Calculated properties

r2SCAN+rVV10 predicts that thallium niobium fluoride (TlNbF8) [P-1] has a K_0 of 14 GPa.
DFT-r2SCAN predicts that Th2GeTe [R-3m] has a K_0 of 81 GPa.
r2SCAN+rVV10 predicts that thorium hafnium selenide (ThHf2Se6) [P-31m] has a K_0 of 32 GPa.
DFT-r2SCAN predicts that intermetallic Tm3TaPt12 [P4/mmm] has a K_0 of 216 GPa.
DFT-r2SCAN predicts that intermetallic CaPd5 [P6/mmm] has a K_0 of 129 GPa.
r2SCAN+rVV10 gives Al2GeSiS6 [Cc] a K_0 of 24 GPa.
r2SCAN+rVV10 gives Zn2AsBr [Pna2_1] a K_0 of 43 GPa.
DFT-r2SCAN predicts that samarium zirconium nitride (SmZr2N3) [C2/m] has a K_0 of 223 GPa.
r2SCAN+rVV10 gives Cd4Te2SeS [Pc] a K_0 of 50 GPa.
DFT-r2SCAN predicts that CaYSc4O8 [Pmn21] has a K_0 of 165 GPa.
DFT-r2SCAN gives Hf3Pt2CuIn2Sb [I-4m2] a K_0 of 135 GPa.
DFT-r2SCAN predicts that TiCu6Ga6 [Immm] has a K_0 of 131 GPa.
r2SCAN+rVV10 predicts that Zn2GeSiP4 [I-4] has a K_0 of 91 GPa.
DFT-r2SCAN gives copper gallium sulfide (CuGa5S8) [P-4] a K_0 of 53 GPa.
r2SCAN+rVV10 gives intermetallic SrZn11 [I4_1/amd] a K_0 of 86 GPa.
DFT-r2SCAN predicts that Co3Ni4ZnGa4 [Pmma] has a K_0 of 173 GPa.
DFT-r2SCAN gives Ta5W17GeSb [P4mm] a K_0 of 275 GPa.
DFT-r2SCAN predicts that CuMg4Zn12Be2AlTe20 [I-4] has a K_0 of 47 GPa.
r2SCAN+rVV10 predicts that LiAl5Sb5I [Pmn21] has a K_0 of 44 GPa.
DFT-r2SCAN gives cesium yttrium tin selenide (CsY4SnSe4) [R-3m] a K_0 of 51 GPa.
r2SCAN+rVV10 predicts that lithium lanthanum telluride (LiLa4Te5) [I4] has a K_0 of 49 GPa.
r2SCAN+rVV10 predicts that In3AsSe2 [P3m1] has a K_0 of 34 GPa.
r2SCAN+rVV10 predicts that UNF3 [R-3c] has a K_0 of 96 GPa.
r2SCAN+rVV10 predicts that CsSc17Hf8Se28S14 [C2/m] has a K_0 of 25 GPa.
r2SCAN+rVV10 predicts that calcium yttrium thorium telluride (CaY2ThTe6) [P-31m] has a K_0 of 28 GPa.
DFT-r2SCAN predicts that Cu13Ge2 [P-1] has a K_0 of 150 GPa.
DFT-r2SCAN gives strontium hafnium nitride (SrHf3N4) [R-3m] a K_0 of 214 GPa.
r2SCAN+rVV10 gives Cs2Rb2PdTe2Cl2 [Cmcm] a K_0 of 23 GPa.
DFT-r2SCAN predicts that calcium scandium sulfide (CaScS2) [R-3m] has a K_0 of 82 GPa.
DFT-r2SCAN predicts that copper cadmium oxide (Cu2CdO4) [I4_1/a] has a K_0 of 149 GPa.
DFT-r2SCAN gives HfZrFe4Si2 [P4/mmm] a K_0 of 224 GPa.
DFT-r2SCAN gives Sc17TaMo2TcO36 [P1] a K_0 of 187 GPa.